{"formula": "AuInPd₂", "sg": "#25", "xc": "LDA", "ΔHf [eV per atom]": -0.31}
{"formula": "Cu₄S₃O", "sg": "#121", "case": "at 5 GPa", "xc": "TPSS", "calculated bandgap [eV]": 0.00}